We ran HSE06 on Ti_Mo in free-standing monolayer 2H-MoS2 under 2% biaxial compressive strain (remark: a lower bound, as the guest's own compounds aren't counted; not checked against measurements) and found that its uncharged-defect formation energy (Mo-rich, μ_Ti from bulk hcp Ti) is 0.25 eV and its uncharged-defect formation energy (S-rich, μ_Ti from bulk hcp Ti) is -2.63 eV.
We ran HSE06 on Sc on Se's site in free-standing monolayer 2H-WSe2 (remark: a lower bound, as the guest's own compounds aren't counted; not checked against measurements) and found that its uncharged-defect formation energy (W-rich, μ_Sc from bulk hcp Sc) is 1.26 eV and its uncharged-defect formation energy (Se-rich, μ_Sc from bulk hcp Sc) is 2.23 eV.
When substitutional Fe on the Pd site in a freestanding pentagonal PdSe2 monolayer is calculated with rev-vdW-DF2 (remark: a lower bound, as the guest's own compounds aren't counted; not checked against measurements), the ΔEf, neutral charge state, Se-rich, Fe supplied by bcc Fe is 0.62 eV and the ΔEf, neutral charge state, Pd-rich, Fe supplied by bcc Fe is 1.00 eV.
We ran HSE06 on free-standing InSe monolayer with Re at the In site (remark: a hybrid suits the metal reservoir poorly; not checked against measurements) and found that its E_f^0 (hcp Re and solid In references) is 3.92 eV.
We ran rev-vdW-DF2 on Al_ads on the S surface of free-standing monolayer 2H-WSSe (Janus) (remark: depends on the cell's size; not checked against measurements) and found that its neutral-state formation energy with face-centred cubic aluminum as the reference phase is 1.93 eV.
We ran r2SCAN+rVV10 on substitutional Pb on the Te site in freestanding 2H-MoTe2 monolayer (remark: a lower bound, as the guest's own compounds aren't counted; not checked against measurements) and found that its neutral defect formation energy (Mo-rich, Pb from fcc Pb) is 1.71 eV and its neutral defect formation energy (Te-rich, Pb from fcc Pb) is 2.04 eV.
We ran r2SCAN+rVV10 on interstitial B inside the layer in free-standing monolayer 1T-PtSe2 (remark: not checked against measurements) and found that its neutral formation energy referenced to α-B is 1.24 eV.
When the chlorine adatom defect on an unsupported 2H-WS2 monolayer with 2% in-plane biaxial tensile strain is calculated with r2SCAN+rVV10 (remark: not checked against measurements), the uncharged-defect formation energy (μ from Cl2 gas) is 0.48 eV.
When OH on S's site in free-standing monolayer PdS2 (pentagonal) is calculated with HSE06 (remark: a hybrid suits the metal reservoir poorly; a lower bound, as the guest's own compounds aren't counted; not checked against measurements), the neutral-defect formation energy (sulfur-rich, O from gaseous O2, H from gaseous H2) is -0.03 eV and the neutral-defect formation energy (palladium-rich, O from gaseous O2, H from gaseous H2) is -0.67 eV.
When Mg adsorbed on free-standing single-layer 2H-MoSe2 is calculated with rev-vdW-DF2 (remark: not checked against measurements), the E_form of the neutral defect relative to bulk hcp Mg is 1.01 eV.
We ran HSE06 on a single nitrogen atom adsorbed on a suspended GaSe monolayer (remark: the same atoms are lower as another defect; not checked against measurements) and found that its uncharged-defect formation energy (μ from N2 gas) is 3.81 eV.
We ran HSE06 on Ga at the Sn site of monolayer SnSe in its puckered, phosphorene-type phase (free-standing) (remark: a lower bound, as the guest's own compounds aren't counted; not checked against measurements) and found that its E^f[D^0] at the Sn-rich limit, with solid Ga as the Ga reservoir is 0.47 eV and its E^f[D^0] at the Se-rich limit, with solid Ga as the Ga reservoir is -0.31 eV.
When Al at the Sn site of monolayer SnS in its puckered, phosphorene-type phase (free-standing) is calculated with HSE06 (remark: a lower bound, as the guest's own compounds aren't counted; not checked against measurements), the neutral defect formation energy (Sn-rich, Al from fcc Al) is -0.48 eV and the neutral defect formation energy (S-rich, Al from fcc Al) is -1.30 eV.
We ran r2SCAN+rVV10 on free-standing 1T-HfS2 monolayer with Zn at the Hf site (remark: not checked against measurements) and found that its formation energy when neutral (from hcp Zn and hcp Hf) is 5.75 eV.
We ran r2SCAN+rVV10 on Cd on B's site beside a vacancy of N in free-standing monolayer h-BN (remark: depends on the cell's size; not checked against measurements) and found that its formation energy when neutral (from hcp Cd, α-B and N2 gas) is 9.46 eV.